First-principles data

1. amorphous-phase Ga$_{2}$O$_{3}$, Ga atom (bonded to 6 O; 2.54 Å from the defect) at interstitial H (charge +1; as a hydroxyl; nearest metals Ga at 2.5 Å, Ga at 2.5 Å, Ga at 2.6 Å, Ga at 2.8 Å and Ga at 2.8 Å): r2SCAN (remark: such values missed their lab check; a learned potential made the glass) nuclear quadrupole coupling constant C_Q of ⁷¹Ga -10.2 MHz, quadrupolar asymmetry 0.18